Simulation summary

KNaSe (space group F-43m), P_Se defect, 1 in 8; DFT-r2SCAN; substitutional energy 3.52 eV
Ta4MoS10 (space group Cm), two-dimensional crystal, 1 layer; PBE+D3(BJ); avg. NN distance r_NN 2.449 Å; distance between the outermost atomic planes 3.165 Å; unit cell dimension a 3.280 Å; b 28.48 Å
AuAg3In2 (space group Pm); DFT-PBEsol; mean atomic volume 18.3 Å3/atom
MgCdS2 (space group P3m1), (11-20) surface, 6.1 Å film; PBE0@PBE; CBM depth below vacuum 2.98 eV